## AgCuNiSn (Pmmm), on the lattice of AgCuPdSn
PBEsol+DMFT results
maximum dynamically screened moment of a d shell in the paramagnetic state: 0.113 μ_B
largest equal-time local magnetic moment of any d shell: 0.961 μ_B
ratio of the quasiparticle effective mass to the band mass: 1.345

## Na3Ag3As2 (R-3m), +3.6% uniaxial strain along [1-100], other dimensions held
TASK results
calculated band gap: 1.22 eV